According to PBEsol on rescaled r²SCAN geometries, a freestanding 0.8 nm (100) film of CuAl₂ (space group I4/mcm, #140) (atomic layers: 8, termination: Al on both faces, as-cut spacing to next Al layer: 1.09 Å, adsorbate: ordered F on top face, coverage: 3.5 atoms/nm², temperature: 300 K, transport direction: [010]) (remark: not checked against measurements) has a ballistic-limit G/W (chemical potential shift Δμ = -0.2 eV) of 7.80 G₀/nm, a ballistic-limit G/W (chemical potential shift Δμ = -0.1 eV) of 7.90 G₀/nm, a ballistic-limit G/W (chemical potential shift Δμ = +0.1 eV) of 8.30 G₀/nm and a ballistic-limit G/W (chemical potential shift Δμ = +0.2 eV) of 7.95 G₀/nm.
At the rev-vdW-DF2 level, subsurface interstitial N under the Si-terminated tetragonal MoSi2(112) surface (1.2 N atoms/nm², most stable site 2.15 to 4.3 Å deep) shows a height h of N above the top atoms of the bare surface of -3.41 Å, a N–Si nearest-neighbour distance of 1.76 Å, a N–Mo nearest-neighbour distance of 2.00 Å and a Bader effective charge of N of -1.96 e.
At the LAK level, TiPtSi (space group Pnma, #62) (r2SCAN-relaxed structure, b < a < c) shows an areal ballistic conductance for transport normal to the (001) plane of 0.0784 ×10¹⁵ S/m², an areal ballistic conductance for transport normal to the (100) plane of 0.0630 ×10¹⁵ S/m², an areal ballistic conductance for transport normal to the (010) plane of 0.0874 ×10¹⁵ S/m², an areal ballistic conductance for transport normal to the (110) plane of 0.0831 ×10¹⁵ S/m², an areal ballistic conductance for transport normal to the (101) plane of 0.0677 ×10¹⁵ S/m² and an areal ballistic conductance for transport normal to the (011) plane of 0.0858 ×10¹⁵ S/m².
According to r²SCAN, an O atom (bonded to 2 Ga and 1 Zn; 3.62 Å from the defect) at interstitial H (charge +1; as a hydroxyl; nearest metals Ga at 2.4 Å, In at 2.4 Å, In at 2.7 Å, Zn at 2.8 Å and Zn at 3.0 Å) in amorphous 2:1:2 indium-gallium-zinc oxide (remark: not checked against measurements; a learned potential made the glass; without the cell's charged background, about 0.2 eV higher per unit of positive charge; with the core hole its sign may differ) has an initial-state ΔBE(O 1s) vs. the O mean in the defect-free film of 0.16 eV and a change in the atom's initial-state O 1s binding energy on introducing the defect of -0.02 eV.
According to HSE06-D3(BJ)//r²SCAN+rVV10, the reaction O-H* + Hf(NMe2)4 → O-Hf(NMe2)3* + HNMe2 (Hf(NMe2)4 = tetrakis(dimethylamido)hafnium) at a full inhibitor layer of methanesulfonic acid (bound by MeSO3H + OH* → CH3SO3* + H2O; 4.2 per nm²) on a-HfO₂ with an OH site density of 6.7 sites/nm² (surface cell area 1.19 nm²) (remark: not checked against measurements; a surface atom is drawn up, over an unknown barrier; from a constrained structure, not a true saddle; one patch of a glass that a learned potential made; the top may be a constrained point on the way into the layer) has a TS energy relative to separated reactants of 0.24 eV and an ETS(inhibited) − ETS(uninhibited), each at its best site of 2.30 eV.
According to r²SCAN molecular dynamics, one impact of a neutral 5 eV Cl atom on adsorbate-free Mo(110) (normal incidence, aimed 0.1 Å from the topmost Mo atom, impact parameters 0.10 Å to top-layer Mo and 1.47 Å to Mo lying 2.1 Å below the top, slab temperature 0 K, depth measured from the topmost host atom (negative above it)) (remark: one trajectory, not a mean) has a distance from the projectile to the nearest atom at 69.9 fs of 3.83 Å and a distance from the projectile to the nearest atom at 89.8 fs of 4.31 Å.
At the HSE06 ΔSCF level, an In atom (bonded to 4 As at 2.61 to 2.62 Å; 7.1 Å into the In0.5Ga0.5As from the interface) in a stack of Al2O3 on In0.5Ga0.5As(110) (remark: atoms' shifts narrowly missed their lab check; one small model of the interface; the alloy is an ordered stand-in) shows an In 3d binding energy shift relative to the average inside the In₀.₅Ga₀.₅As layer of 0.03 eV.
According to vdW-DF2, SiMe3(OMe) adsorbed on TiN(111), with a full layer of O in the places of the next N, and H on one O in three (intact molecule, surface coverage 1.08 nm^-2) (remark: not checked against measurements; an idealized termination) has an adsorption energy, defined as E(adsorbate/surface) − E(surface) − E(free adsorbate) of -0.80 eV.